{"compound": "Rb₄IrO₄", "space_group": "C2/m", "system": "(010) slab, film 6.5 angstroms in thickness", "method": "PBEsol", "remark": "doubtful: two programs disagree under PBEsol", "total magnetic moment per atom [μB per atom]": 0.33}
{"compound": "BaPdCuSb2", "space_group": "P4/nmm", "system": "(100) surface, 9.3 Å film", "method": "TM", "remark": "doubtful: it includes the strain energy of another functional's geometry", "E_surf [J m-2]": 0.85}
{"compound": "K₂CaMgAs₂", "space_group": "P4̄m2", "system": "silicon substituting for arsenic, 1/8 substitution", "method": "r2SCAN+rVV10", "substitution energy [eV]": 2.83}
{"compound": "chalcopyrite CuBSe₂", "system": "platinum substituting for copper, 1/10 substitution", "method": "r2SCAN+rVV10", "remark": "doubtful: it includes the strain energy of another functional's geometry", "substitution energy [eV]": 1.47}
{"compound": "Sc₂CoGa", "space_group": "Fm3̄m", "system": "(110) slab, film 6.8 angstroms in thickness", "method": "HSE06", "remark": "not the ground state", "total magnetic moment per atom [μB per atom]": 0.20}
{"compound": "CoPt2Pd", "space_group": "P4/mmm", "system": "(110) surface, 7.6 Å film", "method": "r2SCAN", "density of states within about 0.2 eV of the Fermi energy [states/eV per atom]": 0.904, "spin polarization near EF [%]": -36.13, "maximum site-projected spin moment [μB]": 2.321}
{"compound": "Ti₅AlPb₂", "space_group": "I4/mcm", "system": "(101) slab, film 4.6 angstroms in thickness", "method": "r2SCAN", "calculated VBM–CBM gap [eV]": 0.00}
{"compound": "Mg3SeS2", "space_group": "Pm", "method": "HSE06", "theoretical density [g/cm^3]": 2.514, "mean NN distance [Å]": 2.468, "a-axis lattice constant [Å]": 7.063, "lattice parameter b [Å]": 4.080, "cell length c [Å]": 10.18, "angle between the a and c axes of the conventional cell [deg]": 103.4}
{"compound": "Ca2Cu3O5", "space_group": "Cmmm", "system": "Ag substituting for Ca, 1 in 8", "method": "PBEsol", "substitution energy [eV]": 6.35}
{"compound": "Y₆BSe₃S₂", "space_group": "C2/m", "system": "(010) slab, film 5.9 angstroms in thickness", "method": "HSE06", "remark": "doubtful", "work function φ [eV]": 2.55}
{"compound": "InGa₂Sb₃", "space_group": "Cmc2₁", "method": "MACE-MPA-0 (machine-learned potential)", "remark": "without LO-TO splitting", "highest optical phonon frequency at Γ [1/cm]": 200}
{"compound": "MgAu8Al2", "space_group": "P-1", "system": "Hg substituting for Al, 1 in 6", "method": "HSE06", "density of states within about 0.4 eV of the Fermi energy [states/eV per atom]": 0.217}
{"compound": "LiTaRuSi", "space_group": "F-43m", "system": "neutral Si-on-Ru antisite, 32-atom cell", "method": "r2SCAN", "remark": "doubtful", "total spin magnetic moment of the cell [μB]": 1.926}
{"compound": "TiTaMo₄", "space_group": "Cmmm", "system": "(010) slab, film 4.8 angstroms in thickness", "method": "r2SCAN+SOC", "remark": "doubtful", "density of states within about 0.2 eV of the Fermi energy [states/eV per atom]": 1.786}
{"compound": "IrNi2Ge", "space_group": "P4/mmm", "method": "PBEsol", "density of states within about 0.4 eV of the Fermi energy [states/eV per atom]": 0.884}
{"compound": "NaLiTe", "space_group": "Pnma", "system": "(010) slab, film 6.8 angstroms in thickness", "method": "GAM", "electron affinity (EA) [eV]": 2.80}
{"compound": "alpha-V2O5", "space_group": "Pmmn", "system": "Bi substituting for V, 1 in 8", "method": "PBEsol", "substitution energy [eV]": 6.74}
{"compound": "Ta₆WC₇", "space_group": "C2/m", "system": "(100) slab, film 9.8 angstroms in thickness", "method": "LDA", "density of states within about 0.2 eV of the Fermi energy [states/eV per atom]": 0.408}
{"compound": "Ta₂Au", "space_group": "I4/mcm", "method": "MACE-MPA-0 (machine-learned potential)", "mean atomic volume [Å^3/atom]": 18.2}
{"compound": "In3Ga3S8", "space_group": "Imm2", "method": "PBEsol+D3(BJ)", "density of states within about 0.4 eV of the Fermi energy [states/eV per atom]": 0.280}
{"compound": "MgH2OCl2", "space_group": "Pnma", "system": "Se substituting for Cl (4-fold site), 12.5% Se", "method": "LDA+SOC", "remark": "doubtful: the moment doesn't fit the electron count, so bands are partly filled on this k-mesh", "calculated maximum bandgap in the neighbourhood of the Fermi energy [eV]": 2.418, "calculated E_gap (HOMO-LUMO) [eV]": 0.000}
{"compound": "YNi2SiP", "space_group": "I4mm", "system": "(100) surface, 3.9 Å film", "method": "r2SCAN", "E_surf [J m-2]": 1.74}
{"compound": "Pb3SnS4", "space_group": "P21/m", "system": "(010) surface, 4.1 Å film", "method": "HSEsol", "calculated VBM–CBM gap [eV]": 2.21}
{"compound": "YZr2Ga", "space_group": "Cmcm", "system": "(010) surface, 10.3 Å film", "method": "PBEsol", "E_surf [J m-2]": 0.93}